When TiZrCN(1 1 0) in P4/mmm (film thickness 6.7 Å) is calculated with r2SCAN+rVV10, the electron work function is 3.0 eV.
When the (10-10) surface of AuCuSn2 in P-3m1 (11.0 Å film) is calculated with DFT (PBEsol), the electron work function is 4.4 eV.
When AlGa2N3(10-10) in P-3m1 (film thickness 10.3 Å) is calculated with DFT (r2SCAN), the electron work function is 5.5 eV.
We ran DFT (r2SCAN) on the (10-10) surface of ZrTi2N3 in P-3m1 (10.6 Å film) and found that its electron work function is 4.0 eV.
When a (111) film of SrBi3 (about 12 Å thick) is calculated with PW91, the electron work function is 3.7 eV.
When a (1 1 0)-oriented surface of NbP (niobium phosphide) in I41md (film thickness 8.2 Å) is calculated with DFT (PBEsol), the electron work function is 4.0 eV.
When Hf2Ga(1 0 1) in I4/mcm (film thickness 4.2 Å) is calculated with DFT (PBE), the electron work function is 3.9 eV.
When the (110) surface of rock-salt LaSe in Fm-3m (8.5 Å film) is calculated with DFT (PBEsol), the electron work function is 2.6 eV.